Computed values

Calculations on C₁₀H₇Br₃N₂O (P1̄, no. 2) with r2SCAN+rVV10 shifted to the HSE06 gap yield an index of refraction at 19° to the a-axis for a wavelength of 589 nm of 1.73, a refractive index at 589 nm in a direction 36° from the b axis of 2.10 and a RI at 589 nm (48° from the c axis) of 2.33.
With r2SCAN shifted to the HSE06 gap, we obtain for CaCu₂SnS₄ (calcium copper tin sulfide) (I4̄2m, no. 121) an ordinary-ray index of refraction at a wavelength of 589 nm of 2.89 and a n_c(589 nm) of 2.91.
With r2SCAN shifted to the HSE06 gap, we obtain for NaBa3Ir2O9 (P63/mmc) an ordinary-ray index of refraction at a wavelength of 589 nm of 2.40 and a n_c(589 nm) of 1.83.
Calculations on Bi3InSe6 (P21/m) with r2SCAN+rVV10 shifted to the HSE06 gap yield an index of refraction at 27° to the a-axis for a wavelength of 589 nm of 4.32, a RI at 589 nm (29° from the c axis) of 4.36 and a refractive index along the b axis at 589 nm of 4.74.
With r2SCAN+rVV10 shifted to the HSE06 gap, we obtain for BaYAlTe₄ (barium yttrium aluminum telluride) (P2₁/m, no. 11) a RI at 589 nm (40° from the c axis) of 2.98, an index of refraction at 23° to the a-axis for a wavelength of 589 nm of 3.09 and a refractive index along the b axis at 589 nm of 3.09.
With r2SCAN+rVV10 shifted to the HSE06 gap, we obtain for C₁₂H₂₁NO₂ (P1̄, no. 2) a RI at 589 nm (54° from the c axis) of 1.57, a refractive index at 589 nm in a direction 25° from the b axis of 1.61 and an index of refraction at 33° to the a-axis for a wavelength of 589 nm of 1.77.
Calculations on C10H18Cu3N4O16P4 (P-1) with r2SCAN+rVV10 shifted to the HSE06 gap yield an index of refraction at 27° to the a-axis for a wavelength of 589 nm of 1.62, a refractive index at 589 nm in a direction 25° from the b axis of 1.78 and a RI at 589 nm (57° from the c axis) of 1.80.
With r2SCAN shifted to the HSE06 gap, we obtain for RbPtO₂ (rubidium platinum oxide) (Cmcm, no. 63) an index of refraction along a at a wavelength of 589 nm of 1.68, a refractive index along the b axis at 589 nm of 2.02 and a n_c(589 nm) of 1.37.
Calculations on SmDy₃S₆ (samarium dysprosium sulfide) (P2₁/m, no. 11) with r2SCAN shifted to the HSE06 gap yield an index of refraction at 3° to the a-axis for a wavelength of 589 nm of 2.65, a refractive index along the b axis at 589 nm of 2.69 and a n (λ = 589 nm, E nearly ⊥ ab) of 2.69.
Calculations on PbInI2Cl (Cmcm) with r2SCAN+rVV10 shifted to the HSE06 gap yield an index of refraction along a at a wavelength of 589 nm of 2.82, a refractive index along the b axis at 589 nm of 2.73 and a n_c(589 nm) of 2.54.
Calculations on PdP₂O₆ (Pmna, no. 53) with r2SCAN shifted to the HSE06 gap yield an index of refraction along a at a wavelength of 589 nm of 1.76, a refractive index along the b axis at 589 nm of 1.75 and a n_c(589 nm) of 1.64.
With r2SCAN+rVV10 shifted to the HSE06 gap, we obtain for YHCl2 (P63/mmc) an ordinary-ray index of refraction at a wavelength of 589 nm of 2.03 and a n_c(589 nm) of 1.90.